DFT results

* NaNb$_{3}$Se$_{6}$ (P$\bar{6}$2m): r²SCAN+rVV10 formation energy -1.08 eV/atom
* Sr$_{4}$Mg$_{2}$PdGe$_{3}$ (Immm): r2SCAN calculated band gap 0.00 eV